DFT results

gas-phase reaction Rh(EtCp)(chd) + H2 → RhH(chd) + EtCpH, chd: 1,3-cyclohexadiene
functional: transition-state theory on CCSD(T)//PBE0-D3(BJ)
remark: not checked against measurements; the saddle lies below the separated products; oxidative addition wasn't searched
log10(k′/s⁻¹), with k′ the pseudo-first-order rate constant at 100 Pa co-reactant and 200 °C: -17.4
log10(k′/s⁻¹), with k′ the pseudo-first-order rate constant at 100 Pa co-reactant and 300 °C: -13.5
log10(k′/s⁻¹), with k′ the pseudo-first-order rate constant at 100 Pa co-reactant and 400 °C: -10.9

gas-phase reaction GaCp + H2O → Ga(OH) + CpH
functional: transition-state theory on ωB97M-V//PBE0-D3(BJ)
remark: not checked against measurements; the barrier from the reactants' complex may be much higher
log10(k′/s⁻¹), with k′ the pseudo-first-order rate constant at 100 Pa co-reactant and 200 °C: -5.2
log10(k′/s⁻¹), with k′ the pseudo-first-order rate constant at 100 Pa co-reactant and 300 °C: -3.7
log10(k′/s⁻¹), with k′ the pseudo-first-order rate constant at 100 Pa co-reactant and 400 °C: -2.6

the gas-phase reaction RhCl3 + SiH4 → RhHCl2 + SiH3Cl
functional: transition-state theory on PBE0-D3(BJ)
remark: not checked against measurements; a ground state's spin is unsure; the reactants first form a complex; the products need a change of spin; a lower saddle may have been missed; oxidative addition wasn't searched; at the collision or kT/h limit
log10(k′/s⁻¹), with k′ the pseudo-first-order rate constant at 100 Pa co-reactant and 300 °C: 6.8
log10(k′/s⁻¹), with k′ the pseudo-first-order rate constant at 100 Pa co-reactant and 400 °C: 6.8

gas-phase reaction WO2Cl2 + H2 → WO2HCl + HCl
functional: transition-state theory on ωB97M(2)//PBE0-D3(BJ)
remark: not checked against measurements
log10(k′/s⁻¹), with k′ the pseudo-first-order rate constant at 100 Pa co-reactant and 200 °C: -12.3
log10(k′/s⁻¹), with k′ the pseudo-first-order rate constant at 100 Pa co-reactant and 300 °C: -9.4
log10(k′/s⁻¹), with k′ the pseudo-first-order rate constant at 100 Pa co-reactant and 400 °C: -7.4

the gas-phase reaction NbI5 + NH3 → NbI4(NH2) + HI
functional: transition-state theory on ωB97M(2)//ωB97M-V
remark: not checked against measurements; the barrier from the reactants' complex may be much higher
log10(k′/s⁻¹), with k′ the pseudo-first-order rate constant at 100 Pa co-reactant and 200 °C: -3.0
log10(k′/s⁻¹), with k′ the pseudo-first-order rate constant at 100 Pa co-reactant and 300 °C: -2.1
log10(k′/s⁻¹), with k′ the pseudo-first-order rate constant at 100 Pa co-reactant and 400 °C: -1.4

gas-phase reaction BiPh3 + H2O → BiPh2(OH) + C6H6
functional: transition-state theory on PBE0-D3(BJ)
remark: not checked against measurements; the barrier from the reactants' complex may be much higher
log10(k′/s⁻¹), with k′ the pseudo-first-order rate constant at 100 Pa co-reactant and 200 °C: -11.8
log10(k′/s⁻¹), with k′ the pseudo-first-order rate constant at 100 Pa co-reactant and 300 °C: -9.3
log10(k′/s⁻¹), with k′ the pseudo-first-order rate constant at 100 Pa co-reactant and 400 °C: -7.5

gas-phase reaction Mo(Me-amd)3 + H2 → MoH(Me-amd)2 + HMe-amd, Me-amd: N,N'-dimethylacetamidinato
functional: transition-state theory on PBE0-D3(BJ)
remark: not checked against measurements; oxidative addition wasn't searched
log10(k′/s⁻¹), with k′ the pseudo-first-order rate constant at 100 Pa co-reactant and 200 °C: -12.8
log10(k′/s⁻¹), with k′ the pseudo-first-order rate constant at 100 Pa co-reactant and 300 °C: -10.0
log10(k′/s⁻¹), with k′ the pseudo-first-order rate constant at 100 Pa co-reactant and 400 °C: -8.0

gas-phase reaction Si(OMe)4 + H2S → Si(OMe)3(SH) + MeOH
functional: transition-state theory on CCSD(T)//PBE0-D3(BJ)
remark: not checked against measurements; the barrier from the reactants' complex may be much higher
log10(k′/s⁻¹), with k′ the pseudo-first-order rate constant at 100 Pa co-reactant and 200 °C: -13.1
log10(k′/s⁻¹), with k′ the pseudo-first-order rate constant at 100 Pa co-reactant and 300 °C: -10.4
log10(k′/s⁻¹), with k′ the pseudo-first-order rate constant at 100 Pa co-reactant and 400 °C: -8.5

the gas-phase reaction RuF3 + SiH4 → RuHF2 + SiH3F
functional: transition-state theory on PBE0-D3(BJ)
remark: not checked against measurements; the reactants first form a complex; oxidative addition wasn't searched; at the collision or kT/h limit
log10(k′/s⁻¹), with k′ the pseudo-first-order rate constant at 100 Pa co-reactant and 200 °C: 6.9

gas-phase reaction Sn(iPr)(NMe2)3 + H2O → Sn(iPr)(NMe2)2(OH) + HNMe2
functional: transition-state theory on CCSD(T)//PBE0-D3(BJ)
remark: not checked against measurements; the reactants first form a complex; the barrier from the reactants' complex may be much higher
log10(k′/s⁻¹), with k′ the pseudo-first-order rate constant at 100 Pa co-reactant and 200 °C: 1.4
log10(k′/s⁻¹), with k′ the pseudo-first-order rate constant at 100 Pa co-reactant and 300 °C: 1.6
log10(k′/s⁻¹), with k′ the pseudo-first-order rate constant at 100 Pa co-reactant and 400 °C: 1.7

the gas-phase reaction SiH(NMe2)3 + NH3 → Si(NH2)(NMe2)3 + H2
functional: transition-state theory on PBE0-D3(BJ)
remark: not checked against measurements; the barrier from the reactants' complex may be much higher
log10(k′/s⁻¹), with k′ the pseudo-first-order rate constant at 100 Pa co-reactant and 200 °C: -15.4
log10(k′/s⁻¹), with k′ the pseudo-first-order rate constant at 100 Pa co-reactant and 300 °C: -12.3
log10(k′/s⁻¹), with k′ the pseudo-first-order rate constant at 100 Pa co-reactant and 400 °C: -10.1

gas-phase reaction Nb(OiPr)5 + H2O → Nb(OH)(OiPr)4 + iPrOH
functional: transition-state theory on PBE0-D3(BJ)
remark: not checked against measurements; the saddle lies below the separated products; the reactants first form a complex; the barrier from the reactants' complex may be much higher
log10(k′/s⁻¹), with k′ the pseudo-first-order rate constant at 100 Pa co-reactant and 200 °C: 3.1
log10(k′/s⁻¹), with k′ the pseudo-first-order rate constant at 100 Pa co-reactant and 300 °C: 2.8
log10(k′/s⁻¹), with k′ the pseudo-first-order rate constant at 100 Pa co-reactant and 400 °C: 2.6

gas-phase reaction In(OMe)3 + NH3 → In(NH2)(OMe)2 + MeOH
functional: transition-state theory on PBE0-D3(BJ)
remark: not checked against measurements; the saddle lies below the separated products; the reactants first form a complex; the barrier from the reactants' complex may be much higher; at the collision or kT/h limit
log10(k′/s⁻¹), with k′ the pseudo-first-order rate constant at 100 Pa co-reactant and 200 °C: 7.0

the gas-phase reaction SiMe2Cl2 + HF → SiMeFCl2 + CH4
functional: transition-state theory on PBE0-D3(BJ)
remark: not checked against measurements; the barrier from the reactants' complex may be much higher
log10(k′/s⁻¹), with k′ the pseudo-first-order rate constant at 100 Pa co-reactant and 200 °C: -13.7
log10(k′/s⁻¹), with k′ the pseudo-first-order rate constant at 100 Pa co-reactant and 300 °C: -10.8
log10(k′/s⁻¹), with k′ the pseudo-first-order rate constant at 100 Pa co-reactant and 400 °C: -8.8

the gas-phase reaction SnI4 + NH3 → SnI3(NH2) + HI
functional: transition-state theory on ωB97M-V
remark: not checked against measurements; the saddle lies below the separated products; the barrier from the reactants' complex may be much higher
log10(k′/s⁻¹), with k′ the pseudo-first-order rate constant at 100 Pa co-reactant and 200 °C: -6.3
log10(k′/s⁻¹), with k′ the pseudo-first-order rate constant at 100 Pa co-reactant and 300 °C: -4.6
log10(k′/s⁻¹), with k′ the pseudo-first-order rate constant at 100 Pa co-reactant and 400 °C: -3.4

gas-phase reaction Ru(dmpd)2 + NH3 → Ru(dmpd)(NH2) + Hdmpd, dmpd: 2,4-dimethylpentadienyl
functional: transition-state theory on PBE0-D3(BJ)
remark: not checked against measurements; the saddle lies below the separated products; the barrier from the reactants' complex may be much higher
log10(k′/s⁻¹), with k′ the pseudo-first-order rate constant at 100 Pa co-reactant and 200 °C: -7.1
log10(k′/s⁻¹), with k′ the pseudo-first-order rate constant at 100 Pa co-reactant and 300 °C: -4.0
log10(k′/s⁻¹), with k′ the pseudo-first-order rate constant at 100 Pa co-reactant and 400 °C: -3.0